Simulation summary

## Cu3 In1 (P63/mmc, hexagonal), Sn incorporated on the In sublattice, 1/6 substitution
MACE-MPA-0 (machine-learned potential) results
ΔE_sub: -0.04 eV

## Ge1 Pt9 Ti2 (P4/mmm, tetragonal)
MS-PBEl results
density of states N(E) averaged over approximately EF ± 0.4 eV: 0.526 states/eV per atom

## Pd3 Pt1 Si4 Sr2 (C222, orthorhombic)
r2SCAN results
a-axis length: 6.041 angstrom
b lattice parameter: 6.042 angstrom
c-axis lattice parameter: 10.13 angstrom

## Ni1 O6 Pb1 Sr3 (R-3c, rhombohedral)
PBEsol results
computed E_LUMO − E_HOMO: 0.000 eV

## Ce1 Sb1 Sc1 (I4/mmm, tetragonal)
PBEsol results
density of states N(E) averaged over approximately EF ± 0.4 eV: 3.547 states/eV per atom
spin polarisation near the Fermi level: 54.37 %
maximum spin magnetic moment on a single atom: 0.918 μB

## ordered InAs0.5Sb0.5 (P4/nmm, tetragonal), N incorporated on the As sublattice, 1/8 substitution
HSE06 results
density of states N(E) averaged over approximately EF ± 0.4 eV: 0.287 states/eV per atom

## SrGeP2O8 (C2/c), neutral P interstitial, 48-atom cell
PBEsol results
computed E_LUMO − E_HOMO: 0.862 eV

## Hf3 S6 Te4 Zr2 (Cm, monoclinic), nanosheet, 2-layer-thick film
BEEF-vdW results
WF: 5.23 eV